1T-PdTe2 ((0001) biaxial strain, ε = +1.2%) was studied in PET-MAD-S 1.6 (machine-learned potential) (remark: without LO-TO splitting), where its top zone-centre optical mode equals 173 cm⁻¹.